DFT results

SCAN gives Cd2Al3GaTe8 [C2, No. 5] a hole mass (harmonic mean over directions) of 0.340 m_e. r2SCAN meta-GGA predicts that WPtNi2Al4 [R3m, No. 160] (uniaxial strain ∥ [11-20]: +0.75%) has a volume of 13.3 Å³/atom.